Simulation summary

[rev-vdW-DF2] isolated antimony adatom on an unsupported 2H-MoS2 monolayer (remark: not checked against measurements): charge-neutral formation energy relative to the elemental solid of Sb = 2.43 eV
[r²SCAN+rVV10] free-standing 2H-WS2 monolayer with Fe at the W site (remark: a lower bound, as the guest's own compounds aren't counted; not checked against measurements): ΔE_f, neutral charge state, W-rich, Fe supplied by bcc Fe = 3.30 eV, ΔE_f, neutral charge state, S-rich, Fe supplied by bcc Fe = 0.75 eV
[r²SCAN+rVV10] Ge_S in free-standing monolayer 1T-HfS2 (remark: a lower bound, as the guest's own compounds aren't counted; not checked against measurements): neutral-state formation energy, Hf-rich, relative to Ge in the cubic diamond structure (Fd-3m) = 2.16 eV, neutral-state formation energy, S-rich, relative to Ge in the cubic diamond structure (Fd-3m) = 4.77 eV
[rev-vdW-DF2] substitutional SH on the N site in a freestanding h-BN monolayer (remark: not checked against measurements): formation energy when neutral (from α-S, H2 gas and N2 gas) = 3.27 eV
[r²SCAN+rVV10] an adatom of W on free-standing monolayer 2H-MoTe2 (remark: the same atoms are lower as another defect; not checked against measurements): neutral defect formation energy referenced to bcc W = 6.70 eV
[HSE06] isolated hydrogen adatom on an unsupported 2H-WSe2 monolayer (remark: the same atoms are lower as another defect; not checked against measurements): E_f(q = 0), H2 gas reference = 2.03 eV
[rev-vdW-DF2] Ti_Mo+V_Se defect complex in free-standing 2H-MoSe2 single layer (remark: not checked against measurements): formation energy when neutral (from hcp Ti, bcc Mo and solid Se) = 2.13 eV
[rev-vdW-DF2] single-atom Sn adsorbate on free-standing puckered SnS monolayer (remark: not checked against measurements): q = 0 formation energy w.r.t. α-Sn = 1.57 eV, formation energy of the neutral defect under Sn-rich conditions = 1.57 eV, formation energy of the neutral defect under S-rich conditions = 2.40 eV
[r²SCAN+rVV10] Ga_Sn in free-standing monolayer 1T-SnS2 (remark: a lower bound, as the guest's own compounds aren't counted; not checked against measurements): E_f(q = 0), Sn-rich, μ_Ga = μ(solid Ga) = 1.17 eV, E_f(q = 0), S-rich, μ_Ga = μ(solid Ga) = -0.21 eV
[rev-vdW-DF2] Cl_Se in free-standing puckered monolayer SnSe (remark: depends on the cell's size; a lower bound, as the guest's own compounds aren't counted; not checked against measurements): E^f(q = 0) at the Sn-rich limit, Cl chemical potential set by gaseous Cl2 = -0.81 eV, E^f(q = 0) at the Se-rich limit, Cl chemical potential set by gaseous Cl2 = -0.13 eV
[rev-vdW-DF2] an adatom of Ti on free-standing monolayer GeS (puckered) (remark: the same atoms are lower as another defect; not checked against measurements): formation energy of the neutral defect relative to hcp Ti = 2.04 eV
[rev-vdW-DF2] (CH)_Se defect in isolated 1L 1T-PtSe2 (remark: a lower bound, as the guest's own compounds aren't counted; not checked against measurements): charge-neutral formation energy, Pt-rich limit, C from graphite, H from the H2 molecule = 2.50 eV, charge-neutral formation energy, Se-rich limit, C from graphite, H from the H2 molecule = 2.94 eV
[r²SCAN+rVV10] oxygen ad-atom on a free-standing MoSi2N4 sheet one layer thick (remark: not checked against measurements): E_f(q = 0), O2 gas reference = 0.82 eV
[HSE06] S_Se in free-standing monolayer 1T-ZrSe2 (remark: a lower bound, as the guest's own compounds aren't counted; not checked against measurements): neutral defect formation energy under Zr-rich conditions, with μ_S referenced to α-S = -2.65 eV, neutral defect formation energy under Se-rich conditions, with μ_S referenced to α-S = -0.30 eV
[r²SCAN+rVV10] Ta on Zr's site beside an adatom of H in free-standing monolayer 1T-ZrS2 (remark: not checked against measurements): formation energy when neutral (from bcc Ta, H2 gas and hcp Zr) = 2.91 eV
[HSE06] Mo_Hf in free-standing monolayer 1T-HfSe2 (remark: depends on the cell's size; not checked against measurements): formation energy when neutral (from bcc Mo and hcp Hf) = 3.78 eV